Computed values

A (100)-oriented film of Ca4Sr8Ba (about 7 Å thick (on the ordered crystal's own axes)) was studied in EV93, where its work function equals 2.38 eV.